Calculated properties

formula & symmetry & case & method & remark & result \\
\hline
trigonal ordered W$_{0.5}$Mo$_{0.5}$Te$_{2}$ & P-3m1, No. 164 & (0001) biaxial strain, ε = +1.5% & rev-vdW-DF2 & doubtful & total energy per atom referenced to zero strain 5.126 meV per atom \\
tetragonal PtZnSeTe & P4/mmm, No. 123 & under uniaxial strain of -1.2% in the [110] direction & PET-MAD-S 1.6 (machine-learned potential) & - & total energy per atom referenced to zero strain 1.637 meV per atom; uniaxial stress σ (positive in tension) -2.161 GPa \\
CsPbCl$_{2}$Br perovskite & P4/mmm, No. 123 & ε$_{biax}$ = +2.4% in the (100) plane, all other strains zero & PET-OMAD-S+D3(BJ) (machine-learned potential) & - & total energy per atom referenced to zero strain 7.909 meV per atom; mean in-plane normal stress in the tension-positive convention 1.367 GPa \\
trigonal IrCo$_{2}$Ni & P3m1, No. 156 & under uniaxial strain of -0.5% in the [1-100] direction & PET-OMat-S (machine-learned potential) & - & total energy per atom referenced to zero strain 0.284 meV per atom; uniaxial stress σ (positive in tension) -1.529 GPa \\
bcc W & - & (110) biaxial strain, ε = +0.75% & GFN1-xTB (tight binding) & - & total energy per atom referenced to zero strain 3.385 meV per atom; mean in-plane normal stress in the tension-positive convention 3.916 GPa \\
tiemannite (HgSe) & - & ε$_{biax}$ = +2.4% in the (001) plane, all other strains zero & PET-OMat-S (machine-learned potential) & - & total energy per atom referenced to zero strain 8.898 meV per atom; mean in-plane normal stress in the tension-positive convention 1.849 GPa \\
trigonal Ti$_{2}$CN & P-3m1, No. 164 & under uniaxial strain of +1.5% in the [0001] direction & GFN1-xTB (tight binding) & - & total energy per atom referenced to zero strain 3.017 meV per atom; uniaxial stress σ (positive in tension) 5.739 GPa \\
BaW6O18 & P6mm & +3% biaxial strain in the (0001) plane, other dimensions held & PBEsol & doubtful & total energy per atom referenced to zero strain 33.82 meV per atom \\
rhombohedral NiZnTi$_{2}$O$_{6}$ & R3, No. 146 & under uniaxial strain of -1% in the [1-100] direction & rigid-ion Morse (force field) & - & total energy per atom referenced to zero strain 0.861 meV per atom; uniaxial stress σ (positive in tension) -2.662 GPa \\
orthorhombic Sc$_{2}$In$_{3}$AlN$_{6}$ & Fmmm, No. 69 & under +1.5% shear between [010] and [001] & r2SCAN & - & total energy per atom referenced to zero strain 1.277 meV per atom; shear stress σ$_{s}$ 2.341 GPa \\
CaF2 & Pmc21 & +3.38% shear strain between [100] and [010] & PET-OMAD-S (machine-learned potential) & - & total energy per atom referenced to zero strain 0.869 meV per atom; shear stress σ$_{s}$ 0.509 GPa \\
alpha-alane (AlH$_{3}$) & - & (10-10) biaxial strain, ε = -2.25% & PBE & - & total energy per atom referenced to zero strain 3.010 meV per atom; mean in-plane normal stress in the tension-positive convention -2.593 GPa \\
orthorhombic W$_{2}$MoO$_{9}$ & Cmmm, No. 65 & under uniaxial strain of -2.25% in the [010] direction & PET-OMAD-S (machine-learned potential) & - & total energy per atom referenced to zero strain 8.305 meV per atom; uniaxial stress σ (positive in tension) -7.885 GPa \\
tetragonal CsRbCu$_{2}$Hf$_{2}$N$_{4}$ & I-42m, No. 121 & (001) biaxial strain, ε = +1.5% & PBE & - & total energy per atom referenced to zero strain 5.491 meV per atom; mean in-plane normal stress in the tension-positive convention 3.033 GPa \\
monoclinic ordered Sn$_{0.25}$Si$_{0.75}$O$_{2}$ & C2/m, No. 12 & ε$_{biax}$ = -3% in the (010) plane, all other strains zero & PET-OMat-S (machine-learned potential) & - & total energy per atom referenced to zero strain 28.37 meV per atom; mean in-plane normal stress in the tension-positive convention -18.25 GPa \\
NiAs-type MnSe & - & ε$_{biax}$ = +3% in the (0001) plane, all other strains zero & SevenNet-l3i5 (machine-learned potential) & - & total energy per atom referenced to zero strain 14.89 meV per atom; mean in-plane normal stress in the tension-positive convention 3.996 GPa \\
rhombohedral Ta$_{2}$NbN$_{3}$ & R32, No. 155 & ε$_{biax}$ = +1.6% in the (10-10) plane, all other strains zero & PBEsol & - & total energy per atom referenced to zero strain 14.72 meV per atom; mean in-plane normal stress in the tension-positive convention 13.48 GPa \\
rhombohedral ScGa$_{2}$AlO$_{6}$ & R3, No. 146 & under +3% shear between [0001] and [11-20] & SevenNet-l3i5 (machine-learned potential) & - & total energy per atom referenced to zero strain 2.174 meV per atom; shear stress σ$_{s}$ 2.266 GPa \\
GeSi3O8 & C2 & +4.5% biaxial strain in the (001) plane, other dimensions held & PET-MAD-S 1.6 (machine-learned potential) & - & total energy per atom referenced to zero strain 9.907 meV per atom; mean in-plane normal stress in the tension-positive convention 2.286 GPa \\
trigonal InAl$_{2}$N$_{3}$ & P3m1, No. 156 & ε$_{biax}$ = -4.5% in the (0001) plane, all other strains zero & PBEsol & - & total energy per atom referenced to zero strain 70.42 meV per atom; mean in-plane normal stress in the tension-positive convention -22.58 GPa \\
rhombohedral InGaSeTe & R3m, No. 160 & (0001) biaxial strain, ε = +1.2% & PET-OMat-S+D3(BJ) (machine-learned potential) & - & total energy per atom referenced to zero strain 2.201 meV per atom; mean in-plane normal stress in the tension-positive convention 0.960 GPa \\
MnP-type NiSi & Pnma, No. 62 & under +4.5% shear between [010] and [100] & PET-OMat-S (machine-learned potential) & doubtful: it relaxed to a cell whose proportions differ from the given one's by over 8% & total energy per atom referenced to zero strain 9.063 meV per atom; shear stress σ$_{s}$ 5.304 GPa \\
orthorhombic ordered Si$_{0.5}$Ge$_{0.5}$ & Pmma, No. 51 & under uniaxial strain of -0.8% in the [001] direction & PBEsol & - & total energy per atom referenced to zero strain 0.466 meV per atom; uniaxial stress σ (positive in tension) -0.833 GPa \\
cubic Zr$_{3}$Sn & Fm-3m, No. 225 & under uniaxial strain of +3% in the [111] direction & SevenNet-0 (machine-learned potential) & - & total energy per atom referenced to zero strain 4.025 meV per atom; uniaxial stress σ (positive in tension) 1.695 GPa \\